V_Ga close to the coherent Al₀.₅Ga₀.₅N/GaN(0001) heterointerface, Al₀.₅Ga₀.₅N strained to GaN, 6.2 Å into the GaN from interface 1, the Ga face, (0001), of GaN against Al0.5Ga0.5N, at a site bonded to 4 N
functional: HISS
remark: one site in one model; the defect moves or rebonds away from this site; a broken-symmetry spin state; the same calculation in HSE06 missed its lab check
defect effective U parameter centered on charge state +2: -1.05 eV
defect effective U parameter centered on charge state +1: 0.93 eV

an O vacancy near the interface of orthorhombic HfO2(100) on amorphous Al2O3, 0.1 Å into the amorphous Al2O3 from interface 2, at a site bonded to 2 Al + 2 Hf
functional: HISS
remark: one site in one model; the same calculation in HSE06 missed its lab check
defect effective U parameter centered on charge state 0: 1.30 eV
defect effective U parameter centered on charge state -1: 0.09 eV

V_Ga near the interface of Al₂SiO₅ with the (0001) face of GaN, 1.5 Å into the GaN from interface 2, the N face, (000-1), of GaN against Al2SiO5, at a site bonded to 4 N
functional: r²SCAN
remark: one site in one model; the defect moves or rebonds away from this site; includes a wider rearrangement of the stack; not converged with the cell's size; the same calculation in HSE06 missed its lab check
defect effective U parameter centered on charge state +3: 0.76 eV
defect effective U parameter centered on charge state +2: 0.46 eV

an O vacancy near the interface of nitrided SiO2 on 4H-SiC(11-20), 0.6 Å into the amorphous SiO2 from interface 1, at a site bonded to 2 Si
functional: HISS
remark: one site in one model; the same calculation in HSE06 missed its lab check
defect effective U parameter centered on charge state +1: -0.18 eV
defect effective U parameter centered on charge state 0: 4.78 eV

interstitial O atom in the vicinity of the a-Al₂O₃/a-InGa₃Zn₂O₈ interface, 2.2 Å into the amorphous InGa3Zn2O8 from interface 1, bonded to 1 Al + 1 In + 1 Zn at charge +2, bonded to 2 Al + 1 Ga + 1 Zn at charge -2
functional: r²SCAN
remark: one site in one model; includes a wider rearrangement of the stack; the defect moves or rebonds away from this site; not converged with the cell's size; its depth differs with its charge; the same calculation in HSE06 missed its lab check
defect effective U parameter centered on charge state 0: 1.28 eV
defect effective U parameter centered on charge state -1: -1.59 eV

germanium vacancy close to the interface between SiO₂ and Si₀.₅Ge₀.₅(001) strained to the Si lattice constant, 4.9 Å into the Si0.5Ge0.5 from interface 2, at a site bonded to 2 Ge + 2 Si
functional: HSE
remark: one site in one model; a nearby site is lower; a lower state of another sort isn't counted; the defect moves or rebonds away from this site; not converged with the cell's size; this method missed its lab check
defect effective U parameter centered on charge state -1: 0.32 eV
defect effective U parameter centered on charge state -2: 0.79 eV

N_O point defect close to the interface of amorphous SiO₂ on amorphous InGaZnO₄, 3.0 Å into the amorphous InGaZnO4 from interface 1, at a site bonded to 1 Ga + 1 In + 2 Zn
functional: HISS
remark: one site in one model; includes a wider rearrangement of the stack; not converged with the cell's size; an unsure charge correction; its depth differs with its charge; the same calculation in HSE06 missed its lab check
defect effective U parameter centered on charge state +4: -0.32 eV
defect effective U parameter centered on charge state +3: -0.24 eV
defect effective U parameter centered on charge state +2: -1.42 eV

vacant S site near the amorphous HfO₂/monolayer MoS₂ interface, 1.5 Å into the monolayer MoS2 from interface 1, at a site bonded to 3 Mo
functional: TASK
remark: one site in one model; a nearby site is lower; a lower state of another sort isn't counted; a broken-symmetry spin state; the same calculation in HSE06 missed its lab check
defect effective U parameter centered on charge state 0: 1.27 eV
defect effective U parameter centered on charge state -1: 0.55 eV